DFT results

| Compound | Space group | System | Method | Electronic DOS in a window of about ±0.2 eV centered on the Fermi energy [states/eV per atom] |
|---|---|---|---|---|
| W2MoSi6 | C2/m | (001) surface, 17.9 Å film | DFT-PBE | 0.351 |